Simulation summary

Crystal & Symmetry & System & Theory & Remark & ΔE$_{sub}$ [eV] \\
\hline
Cu3AsSe4 & P-43m & Si substituting for As, 1 in 8 & DFT-LDA & doubtful: it includes the strain energy of another functional's geometry & -1.1 \\
T′-phase La$_{2}$CuO$_{4}$ & - & substitutional Ca on the Cu site, 1 in every 5 substituted & DFT (PBEsol) & - & -4.1 \\
stannite-type Cu$_{2}$HgGeS$_{4}$ & - & substitutional Ti on the Hg site, 1 in every 5 substituted & DFT (PBEsol) & - & -1.5 \\
ordered SrPd$_{2}$In$_{1.5}$Ga$_{0.5}$ & P$\bar{4}$m2 & substitutional Y on the Sr site, 1 in every 8 substituted & PET-MAD-S 1.6 (machine-learned potential) & - & 0.2 \\
rhombohedral LaGaO$_{3}$ & R$\bar{3}$c & substitutional Mo on the Ga site, 1 in every 8 substituted & DFT (PBEsol) & - & 1.6 \\
HgGa$_{4}$Sb$_{4}$Te & R3m & substitutional Bi on the Sb site (site 3 of 4), 1 in every 16 substituted & optPBE-vdW & doubtful: it includes the strain energy of another functional's geometry & 0.4 \\
D019 Ni$_{3}$Sn & - & substitutional Ag on the Sn site, 1 in every 6 substituted & r2SCAN-L & doubtful: it includes the strain energy of another functional's geometry & 1.6 \\
Au2Ag7 & P-62m & Zn substituting for Ag (11-fold site), 1 in 21 & r2SCAN+SOC & doubtful: it includes the strain energy of another functional's geometry & -0.2 \\
Pt$_{2}$Ge & P31m & substitutional Cu on the Ge site (site 1 of 2), 1 in every 9 substituted & r2SCAN meta-GGA & doubtful & 1.4 \\
Ge$_{6}$SSe$_{3}$Te$_{2}$ & P1 & substitutional As on the Te site (site 2 of 2), 1 in every 8 substituted & r2SCAN meta-GGA & doubtful: it relaxed to a cell whose proportions differ from the given one's by over 8% & 0.4 \\
phenacite-type Ge$_{3}$N$_{4}$ & - & substitutional Mn on the Ge site, 1 in every 18 substituted & HSE06 hybrid DFT & - & 1.8 \\
TaCo$_{4}$Ag & F$\bar{4}$3m & substitutional Au on the Ag site, 1 in every 4 substituted & r2SCAN meta-GGA & doubtful: it includes the strain energy of another functional's geometry & -0.7 \\
CaPt$_{4}$Ga$_{6}$ & P$\bar{6}$m2 & substitutional Si on the Ga site (5-fold site), 1 in every 18 substituted & DFT (PBEsol) & - & -0.2 \\
Hf3Zn3N & Fd-3m & Al substituting for Zn (12-fold site), 1 in 12 & AM05 & doubtful: it includes the strain energy of another functional's geometry & -0.3 \\
ordered Zr$_{0.625}$Ti$_{0.375}$N & Cmm2 & substitutional Ta on the Zr site (site 1 of 4), 1 in every 10 substituted & PET-MAD-S 1.6 (machine-learned potential) & - & 1.6 \\
cinnabar-type HgSe & P3$_{2}$21 & substitutional Mo on the Hg site, 1 in every 12 substituted & mBEEF & doubtful: it includes the strain energy of another functional's geometry & 1.6 \\
V$_{3}$Mo$_{3}$Si$_{2}$ & R32 & substitutional Sb on the Si site, 1 in every 8 substituted & r2SCAN+D3(BJ) & - & 1.5 \\
MoP & P3m1 & substitutional Mg on the Mo site, 1 in every 18 substituted & r2SCAN+SOC & doubtful: it includes the strain energy of another functional's geometry & 1.6 \\
Li5HF4 & R-3m & Pd substituting for Li (site 2 of 3), 1 in 20 & HSE06 hybrid DFT & doubtful: it includes the strain energy of another functional's geometry & 2.9 \\
Mg$_{3}$Zn$_{4}$S$_{2}$Se$_{5}$ & R3m & substitutional As on the S site (next to 4 Zn), 1 in every 6 substituted & HSE06 hybrid DFT & - & 2.5 \\
Sb$_{4}$O$_{5}$Cl$_{2}$ & P2$_{1}$/c & substitutional Br on the Cl site, 1 in every 8 substituted & SevenNet-0 (machine-learned potential) & - & 0.2 \\
Co$_{2}$Si & Pnma & substitutional Sn on the Co site (site 1 of 2), 1 in every 16 substituted & DFT (PBEsol) & - & 2.3 \\
Be$_{2}$H$_{4}$BNO$_{3}$F$_{2}$ & R3 & substitutional Sn on the B site, 1 in every 4 substituted & rVV10 & - & 5.2 \\
Hf$_{2}$MnFeIr$_{2}$Al$_{2}$ & P$\bar{4}$m2 & substitutional In on the Ir site (site 1 of 2), 1 in every 8 substituted & PET-OMat-S (machine-learned potential) & - & 3.2 \\
L12 VIr$_{3}$ & - & substitutional Cd on the vanadium site, 1 in every 8 substituted & HSE06 hybrid DFT & - & 2.9 \\
MgCN2 & Pnma & P substituting for N (site 2 of 2), 1 in 16 & r2SCAN meta-GGA & - & 3.5 \\
Sr$_{2}$Zr$_{3}$O$_{8}$ & C2/m & substitutional Hf on the Zr site (site 2 of 2), 1 in every 6 substituted & DFT-LDA & doubtful: it includes the strain energy of another functional's geometry & -0.4 \\
Ga$_{6}$AlP$_{2}$As$_{5}$ & Cm & substitutional Ge on the Ga site (site 6 of 6), 1 in every 12 substituted & PET-OMAD-S (machine-learned potential) & - & 0.7 \\
Au$_{8}$Cu$_{4}$Bi & C2/m & substitutional Cd on the Au site (14-fold site), 1 in every 16 substituted & HSE06 hybrid DFT & - & -0.5 \\
layered LiNbO$_{2}$ & - & substitutional Re on the Li site, 1 in every 8 substituted & r2SCAN-L & - & 9.0 \\
Sr$_{3}$MgAl$_{8}$ & R3m & substitutional Tl on the Al site (site 2 of 4), 1 in every 32 substituted & DFT (PBEsol) & - & 0.1 \\
HgWO$_{4}$ & C2/c & substitutional Ga on the Hg site, 1 in every 4 substituted & r2SCAN+D3(BJ) & - & -1.3 \\